formula	space group	case	functional	remark	result
AuCuIn2Sn4	P-3m1	-1.6% isotropic strain within the (10-10) plane	PET-OMat-S (machine-learned potential)	-	energy relative to the unstrained cell 1.418 meV/atom; mean in-plane stress, positive in tension -0.500 GPa
InN	-	-1.5% isotropic strain within the (0001) plane	PBEsol	-	energy relative to the unstrained cell 5.932 meV/atom; mean in-plane stress, positive in tension -3.943 GPa
InSc2AlN4	P-4m2	+0.75% biaxial strain in the (001) plane	PET-MAD-S 1.6+D3(BJ) (machine-learned potential)	-	energy relative to the unstrained cell 0.597 meV/atom; mean in-plane stress, positive in tension 0.927 GPa
beta-Sn3N4	-	uniaxially strained by +1.5% along [11-20], zero transverse strain	MACE-MPA-0 (machine-learned potential)	-	energy relative to the unstrained cell 2.077 meV/atom; uniaxial stress, positive in tension 2.527 GPa
α-Si3N4	-	+1.6% isotropic strain within the (0001) plane	vdW-DF-cx	doubtful: it includes the strain energy of another functional's geometry	energy relative to the unstrained cell -1.124 meV/atom
HfW2TiO8	P2/m	+1.2% isotropic strain within the (001) plane	PET-OMat-S (machine-learned potential)	doubtful: it relaxed to a cell whose proportions differ from the given one's by over 8%	energy relative to the unstrained cell 2.761 meV/atom; mean in-plane stress, positive in tension 3.078 GPa
CuPt-ordered Ga2PAs	-	uniaxial [11-20] strain of -2%	GFN1-xTB (tight binding)	-	energy relative to the unstrained cell 2.750 meV/atom; uniaxial stress, positive in tension -1.948 GPa
lonsdaleite Ge	-	uniaxial [11-20] strain of +3%	Tersoff (force field)	-	energy relative to the unstrained cell 8.886 meV/atom; uniaxial stress, positive in tension 4.171 GPa
Pb3Sn2S2Se3	R-3m	+2% isotropic strain within the (10-10) plane	PET-MAD-S 1.6 (machine-learned potential)	-	energy relative to the unstrained cell 5.027 meV/atom; mean in-plane stress, positive in tension 1.426 GPa
TaNbP2	C2	-1% isotropic strain within the (010) plane	PBE	-	energy relative to the unstrained cell 4.005 meV/atom; mean in-plane stress, positive in tension -3.921 GPa
LuFe6Ge3Si3	P-6m2	+1.6% uniaxial strain along [0001]	PBEsol	doubtful	energy relative to the unstrained cell 2.829 meV/atom
TiW	Cmmm	-3% biaxial strain in the (001) plane	MACE-MPA-0 (machine-learned potential)	-	energy relative to the unstrained cell 33.49 meV/atom; mean in-plane stress, positive in tension -11.91 GPa